Simulation summary

When CrNb2CN2 (Immm) (-3% biaxial strain in the (010) plane) is calculated with r2SCAN, the density of electronic states g(E) within roughly 0.4 eV on either side of the Fermi level is 0.395 states/eV per atom, the largest normal-mode wavenumber at the simulation cell's Brillouin-zone center is 802.6 cm^-1, the maximum site-projected spin moment is 2.370 μB, the strain energy per atom is 40.89 meV/atom and the mean in-plane stress (negative in compression) is -23.13 GPa.